Computed values

r²SCAN predicts that CoNi₂Zn₃Zr₃ [P-62m] has a density of states within about 0.2 eV of the Fermi level of 0.733 states/eV per atom, a spin polarisation near the Fermi level of -0.07 % and a largest spin moment on one atom of 0.941 μB.

PET-OMat-S (machine-learned potential) predicts that CuLiSc₂Se₄ [I-42m] (remark: without LO-TO splitting) has a highest zone-center phonon frequency of 301 cm-1.

r²SCAN gives In₂Ir₂Sr [I4/mmm] (remark: without LO-TO splitting) a highest zone-center phonon frequency of 207 cm-1.

GGA-PBEsol gives Cd₂InNaS₃Se [Cm] a formation energy of -0.72 eV/atom.

HSE06+D3(BJ) gives HgSbP [Cm] (+1.6% uniaxial strain along [010]) a density of states within about 0.2 eV of the Fermi level of 0.074 states/eV per atom.

HSE12s predicts that N₂NbV [Imm2] ([001] axis strained by +2.4%, remaining dimensions unchanged) has a density of states within about 0.2 eV of the Fermi level of 0.041 states/eV per atom.

r²SCAN predicts that Al₂LiNi [Fm-3m] has a phonon-limited resistivity at 300 K of 4.9 μΩ cm.

WC predicts that Au3Al2GaSe6 [C2/m] (remark: doubtful: it includes the strain energy of another functional's geometry) has an energy of mixing from AuAlSe2 and AuGaSe2 in the R-3m structure of 0.862 meV/atom.

B3PW91 gives caesium lithium tungstate [I-4] a computed band gap of 6.72 eV.

r²SCAN gives Au₂LaY₂Zn [I4mm] a volume of 24.2 Å³/atom.

r²SCAN gives InY₄Zn [P4/mmm] (same cell size and shape as Y₄AuZn) a mean distance to the nearest neighbour of 3.141 Å and a mean distance from the In site to its 8 nearest neighbours of 3.235 Å.

rMS-RPBEl predicts that MgP2O6 [C2/m] has a formation energy of -2.06 eV/atom.